Calculated properties

Crystal & Space group & Case & Theory & Calculated widest gap near the Fermi level [eV] & Calculated gap between filled and empty levels [eV] \\
\hline
PbZrO3 & P21/c & neutral O vacancy (next to 3 Zr), 40-atom cell & HISS & 2.307 & 1.994 \\